{"formula": "cubic CeZr3O8", "sg": "No. 221", "xc": "PBEsol", "remark": "doubtful: the cell and its end members may not have kept one structure", "energy of mixing ΔE_mix (reference states: CeO2 and ZrO2, both in space group Fm-3m) [meV per atom]": 33.34}